Simulation summary

dissociation of adsorbed H2 into 2 adsorbed H on Al-terminated Al3Ta(110) precovered with I at 2.9 atoms/nm², supercell area of 1.4 nm² / rev-vdW-DF2 (remark: the saddle is mainly another motion than the bond's breaking) / H···H distance in the TS, breaking bond 0.78 Å / TS imaginary mode frequency with a frozen slab (absolute value) 543 cm^-1 / net adsorbate charge at the transition state from Bader analysis -0.10 e / ΔZPE‡ (forward) 0.03 eV
reaction H2* → 2 H* on Al/Rh-terminated RhAl(110) precovered with 15.8 Al per nm², supercell area of 1.01 nm² / rev-vdW-DF2 (remark: the surface itself rearranges) / H···H distance in the TS, breaking bond 1.10 Å / TS imaginary mode frequency with a frozen slab (absolute value) 1224 cm^-1 / net adsorbate charge at the transition state from Bader analysis -0.83 e / ΔZPE‡ (forward) -0.03 eV